First-principles data

At the optB88-vdW//rev-vdW-DF2 level, the surface reaction SiH3F_ads → SiH3_ads + F_ads on single-crystal W(110) (remark: the same calculation in rev-vdW-DF2 missed its lab check; it probably has a faster way to split) shows a forward activation barrier from the adsorbed reactant of 0.59 eV and an ETS − E(gas-phase reactant) of -1.90 eV.

At the PBEsol on r2SCAN geometries level, the model's 11 Zr atoms bonded to six O in the amorphous ZrO2 in a stack of TiN(001)–amorphous ZrO2–TiN(001) junction (remark: atoms' shifts narrowly missed their lab check; one small model of the interface; the stack has a lower, rebuilt form; the shift's zero is unsure by a few tenths of an eV) shows an average initial-state Zr 3d core-level shift relative to the mean line in amorphous ZrO2 3 to 5.5 Å from the metal of 0.01 eV, a minimum initial-state Zr 3d core-level shift relative to the mean line in amorphous ZrO2 3 to 5.5 Å from the metal of -0.37 eV and a highest zirconium 3d core-level binding-energy shift (initial state) from the average over the amorphous ZrO2 region 3 to 5.5 Å from the metal of 0.51 eV.

At the HSE06 (partly with r2SCAN force constants) + T-matrix and Boltzmann transport level, Li at the Ga position in rhombohedral GaInZnO4 (R3m, No. 160) (ordered model, charge -2, no free-carrier scattering, 1e20 defects/cm³, averaged over directions) (remark: the same calculation in r2SCAN missed its lab check on dopants that give free carriers; the defect's scattering is probably a little low; the real, disordered material conducts heat much less well) shows a κph at T = 200 K of 34.9 W/(m·K), a κph at T = 400 K of 15.7 W/(m·K) and a κph at T = 600 K of 10.2 W/(m·K).

According to r2SCAN + Landauer transport, CsCl-structured NiAl(110) on both sides of 27.6 O atoms per square nanometre (listed from the bottom up, close-packed rows parallel) (remark: this method missed its lab check on sharp joins of pure metals; an idealized interface; tunneling, so only an order of magnitude; it has moments that may be an artifact; a lower structure may exist) has a specific resistance of 169 fΩ m², a mean electron reflection probability of 99.4 % and a Landauer–Büttiker conductance per unit area of 0.005891 ×10¹⁵ S/m².

At the PBEsol on rescaled r2SCAN geometries level, vacancy-trapped carbon in cubic Pt (Fm-3m, No. 225) (C next to 5 Pt, including the vacancy's formation, C taken from CH4 with release of H2) (remark: not checked against measurements; run without spin, though r2SCAN would give the crystal moments) shows a solution energy without ZPE correction of 3.63 eV and a solution energy E_sol with r²SCAN ZPE of 3.08 eV.

At the rev-vdW-DF2 level, a single Mg dopant replacing a host atom 2.2 Å under the Nb(110) surface (remark: this method missed its lab check on pure metals) shows a ΔE_sub (Mg from Mg(s), Nb to Nb(s)) of 1.10 eV and an energy of segregation from the corresponding site 4.6 Å deep to this site (negative if favorable) of 0.27 eV.

According to r2SCAN+rVV10, the etch step *MoBr3 + *Br → MoBr4(g) (the Mo is an adatom, and takes Br from the terrace) on Mo(110) bearing 3.6 terrace Br per nm² (1.12 nm² cell) (remark: not checked against measurements; the initial surface has a lower form) has a surface reaction energy before product desorption of -0.12 eV.

At the PBE0-D3(BJ)//ωB97X-D3(BJ) level, the reaction AsHI(g) → AsH(g) + I(g) (remark: not checked against measurements) shows a bond cleavage energy at 0 K of 2.16 eV.

According to GGA-PBEsol, the Σ83 (119)[1-10] symmetric tilt grain boundary in rock-salt TiN (remark: not checked against measurements) has a grain-boundary energy, γGB of 2.362 J/m².

At the scalar-relativistic r2SCAN level, an isolated system of one neutral fluorine atom and one neutral scandium atom (lowest electronic state found) shows an energy gap between the two lowest electronic configurations found at 0.35 Å of 0.87 eV, an energy gap between the two lowest electronic configurations found at 0.4 Å of 0.64 eV, an energy gap between the two lowest electronic configurations found at 0.5 Å of 0.04 eV, an energy gap between the two lowest electronic configurations found at 0.6 Å of 0.03 eV, an energy gap between the two lowest electronic configurations found at 0.7 Å of 0.62 eV and an energy gap between the two lowest electronic configurations found at 0.8 Å of 0.62 eV.

According to rev-vdW-DF2, dissociation of adsorbed SiBrCl3 into SiBrCl2* and Cl* on Si-terminated TaSi2(10-12) (remark: not checked against measurements) has an energy of reaction with all species adsorbed separately of -1.18 eV.

At the rev-vdW-DF2 level, an overlayer of CHC on Al-terminated Al3Ta(110) (1.4 nm² cell) (remark: not checked against measurements; the surface itself rearranges; at best metastable in rev-vdW-DF2; may be far too high, as forms that rebuild the surface were set aside) shows a mean energy of formation per adsorbate from CH4(g) and H2(g) at 8.6 per nm² of 3.42 eV.

At the r2SCAN+rVV10 level, the non-polar Pbcn phase of HfO2 with 3.12% of the cations replaced by Ca and 1.56% of the O sites vacant for charge compensation (clamped to the polar phase's (001) plane at -3% biaxial strain, in its own lowest orientation, one quasi-random Hf31CaO63 cell) shows an effective coordination number (ECN) of Ca of 5.0, an average bond length of Ca of 2.250 Å, an effective coordination number (ECN) of Hf of 5.7, an average bond length of Hf of 2.064 Å, an effective coordination number (ECN) of O of 2.9 and an average bond length of O of 2.067 Å.

According to LAK on r2SCAN geometries, Sb-doped SiGe (F-43m, 6.25% of Si sites substituted, 1.5×10²¹ cm⁻³) (ordered alloy, periodic array of neutral dopants, at the undoped r2SCAN lattice, no spin-orbit coupling) (remark: not checked against measurements) has a number of conduction-band electrons per donor of 1.

At the LAK on r2SCAN geometries level, an O atom (bonded to 2 In and 1 Ga; 3.80 Å from the defect) at interstitial H (charge -1; as a hydroxyl; nearest metals Zn at 2.3 Å, Ga at 2.4 Å, Ga at 2.4 Å, In at 2.8 Å and In at 2.9 Å) in amorphous oxide with a metal composition of In:Ga:Zn = 2:2:1 (remark: such values missed their lab check; a learned potential made the glass; it may ionize in a larger cell; metals trap two of the electrons, and in HSE06 such forms are almost never as stable as charge +1) shows a nuclear quadrupole coupling constant C_Q of ¹⁷O of 4.78 MHz.

According to r2SCAN on HSE06 geometries, a Ga-on-N antisite in GaN (charge +1, spin 3/2, about C3v symmetry, nucleus: Ga with 4 N at 1.92 to 1.96 Å, 4.94 Å from the atom with the most spin, mean of 3 alike) (remark: the isotropic part lacks core polarization; in a test radical the isotropic part was over 25% off the all-electron value) has an A_iso(⁶⁹Ga) of 8.40 MHz and an axial hyperfine coupling constant b of ⁶⁹Ga (with A∥ = a + 2b) of 1.51 MHz.

According to r²SCAN, a Ga atom (bonded to 4 O; 3.54 Å from the defect) at interstitial H (charge +1; as a hydroxyl; nearest metals Zn at 2.4 Å, In at 2.5 Å, In at 2.8 Å, In at 3.0 Å and In at 3.1 Å) in amorphous In-Ga-Zn oxide (In:Ga:Zn = 5:1:3) (remark: such values missed their lab check; a learned potential made the glass; the sign means little, as η is near 1) has a ⁷¹Ga quadrupole coupling C_Q (eQV_zz/h) of 18.0 MHz and an asymmetry parameter η of the electric field gradient tensor of 0.90.

According to rev-vdW-DF2, an antiparallel bilayer of HfSe2 midway between AbC AcB and AbC BaC stacking (sites lettered from the bottom, anions in capitals, in an applied vertical field D/ε0, positive upward, atoms held fixed) (remark: not checked against measurements) has a relative energy ΔE at -2 V/nm (reference: AbC AcB stacking) of 11.92 meV per unit cell, a relative energy ΔE at -1 V/nm (reference: AbC AcB stacking) of 12.53 meV per unit cell, a relative energy ΔE at -0.4 V/nm (reference: AbC AcB stacking) of 12.87 meV per unit cell, a relative energy ΔE at 0 V/nm (reference: AbC AcB stacking) of 13.09 meV per unit cell, a relative energy ΔE at 0.4 V/nm (reference: AbC AcB stacking) of 13.30 meV per unit cell and a relative energy ΔE at 1 V/nm (reference: AbC AcB stacking) of 13.60 meV per unit cell.

According to r2SCAN+rVV10, TiCl4 adsorbate on the clean (100) surface of nickel (coverage 1.04 per nm², intact) has a d_min(Ti_ads-Ni_surf) of 2.04 Å, a d_min(Cl_ads-Ni_surf) of 2.34 Å and a maximum adsorption-induced Ti–Cl bond length change of 0.289 Å.

According to HISS, interstitial O in amorphous In2O3 (at a site where it rests at charge 0 as a peroxide ion, with O bonded to In at 2.12 Å, In at 2.20 Å, and O bonded to In at 2.17 Å, In at 2.21 Å) (remark: a learned potential made the glass; not checked against measurements, and a related check on crystals missed; a single hole may be bound too weakly; one site in one model) has a correlation energy U of -1.15 eV.

According to optB88-vdW//rev-vdW-DF2, Al–Cp bond cleavage in adsorbed Al(CH3CH(CH2)CH3)(Cp) that leaves both Al(CH3CH(CH2)CH3) and Cp bound to Al/Co-terminated CoAl(110) (remark: the same calculation in rev-vdW-DF2 missed its lab check; the program warned about an electronic state) has a forward activation barrier from the adsorbed reactant of 0.35 eV.

At the rev-vdW-DF2 level, the band of the Si-Si stretch of SiH2 bonded to two Si (mixed with the Si-Si stretch of SiH3 bonded to Si; motion of the slab's own bonds; one mode per cell) at the reacting site after the step Si2H6(g) → Si2H5* + H* (at the two atoms of one dimer (bare Si and bare Si)) on clean Si0.25Ge0.75(001)-2×1 (2.5 nm² cell) (remark: the product may have lower forms) shows a wave number (harmonic) of 453 cm⁻¹.

According to HSE, F on C's site in 4H-SiC (P63mc) (4H polytype, charge 0, spin 1/2, on the quasi-cubic site of C, about Cs symmetry, nucleus: C with 4 Si at 1.87 to 1.89 Å, 4.4 Å from the atom with the most spin, mean of 2 alike) has an isotropic HFCC for ¹³C of 31.2 MHz, a b(¹³C) (where A∥ = a + 2b) of 1.83 MHz, a spin density integrated over the atom's Voronoi cell of 0.020 electrons, a Ns↑ − Ns↓ in the atom's PAW sphere of 0.004 electrons and a p-projected spin magnetization within the atom's PAW sphere of 0.010 electrons.

At the r2SCAN+rVV10//rev-vdW-DF2 level, RuCl4* on Al-terminated RuAl(100) (remark: the same calculation in rev-vdW-DF2 missed its lab check on binding energies; may be bound too weakly, as this method favours another spin) shows a harmonic Gibbs free energy of adsorption at 10 Pa and 200 °C of -5.61 eV, a harmonic Gibbs free energy of adsorption at 10 Pa and 300 °C of -5.33 eV and a harmonic Gibbs free energy of adsorption at 10 Pa and 400 °C of -5.05 eV.